Calculated properties

Within SCAN, BaGa₂B₂O₇ (R32, #155) is found to have a calculated band gap of 4.53 eV.
Within LDA, CeAg₃Bi₂ (P3̄m1, #164) (remark: doubtful: it includes the strain energy of another functional's geometry) is found to have an energy of formation of -0.17 eV/atom.
CuCoCl₃Br (P1, #1) was studied in PET-OMat-S (machine-learned potential), where its energy of formation equals -0.69 eV/atom.
Within r²SCAN+D3(BJ)+SOC, C₁₀H₆Te₂ (P1̄, #2) is found to have a mean electron mass of 1.89 m_e.
Within r²SCAN, LaYNi₄Ga₂ (P6̄m2, #187) (+2.4% biaxial strain in the (0001) plane) is found to have a lattice constant a of 4.238 Å, a lattice constant c of 9.083 Å, a density of 7.076 g/cm³, a mean distance to the nearest neighbour of 2.544 Å, a shortest distance from La to its first shell of neighbours of 2.793 Å and a longest distance from La to its first shell of neighbours of 3.426 Å.
C₃H₂₀N₄Se₁₀ (Fmm2, #42) was studied in LDA (remark: doubtful), where its hole mass (harmonic mean over directions) equals 2.874 m_e.
Zr₄PtCu (I422, #97) (+2% biaxial strain in the (100) plane, other dimensions held) was studied in WC, where its calculated band gap equals 0.00 eV.
Within HSE06, NiAlSn (F4̄3m, #216) is found to have a density of states within about 0.2 eV of the Fermi level of 0.256 states/eV per atom and a mean Fermi velocity of 12.47 10⁵ m/s.
Ta₃MoC₄ (R3̄m, #166) was studied in HSE06, where its density of states within about 0.2 eV of the Fermi level equals 0.284 states/eV per atom.
ScBiO₄ (Cmmm, #65) (at 4 GPa) was studied in DSH, where its calculated smallest direct gap equals 2.998 eV.
RhGa2Al6 (P-62m) was studied in PET-OMat-S (machine-learned potential), where its volume equals 16.7 Å³/atom.
Within rev-vdW-DF2, Ni₅AlSe₂ (I4/mmm, #139) (+0.75% biaxial strain in the (001) plane) is found to have a reflectance at 589 nm of 61.83 %, a refractive index at 589 nm of 2.491, an extinction coefficient at 589 nm of 3.730, a refractive index at 193 nm of 1.663 and an extinction coefficient at 193 nm of 1.613.